Q: What does PBEsol at r²SCAN's lattice give for the (Ta(Hf)–H(i)) defect complex in HfO2 (hafnium oxide) in Pca2_1 (charge -3, C1 symmetry)?
A: The H–Ta bond length at the defect is 1.796 Å.